Calculated properties

Task: estimate the HSE06 result for Sc2Bi2TeSe (P4mm) (-1% biaxial strain in the (100) plane).
Answer: average volume per atom 25.6 Å^3/atom